At the r2SCAN+rVV10 level, Ni5SiTe2 in I4/mmm shows a B_0 of 53 GPa.